Calculations on Cu4IrTa [F-43m, #216] with r2SCAN meta-GGA yield a ΔHf of -0.2 eV per atom.
Calculations on Hf2Mo3 [R-3m] with r2SCAN+SOC (remark: doubtful: it includes the strain energy of another functional's geometry) yield a ΔHf of -0.1 eV per atom.